DFT results

According to DFT (r2SCAN), V<sub>N</sub><sup>×</sup> in HfZr<sub>2</sub>N [Cmc2<sub>1</sub>, orthorhombic] (32-site supercell) has a mean outward NN displacement Δr around the defect of 0.049 angstrom and a greatest distance moved by any host atom of 0.076 angstrom.